DFT results

With DFT-HSE06, we obtain for a substitutional Nb impurity at the Mg site (Nb_{Mg}) in MgZn3Se4 (magnesium zinc selenide) (space group P-43m) (atomically ordered alloy) a nearest-neighbour Nb–Se distance, charge state 0 of 2.56 Å and a Δr(Nb) from the lattice site, q = 0 of 0.23 Å.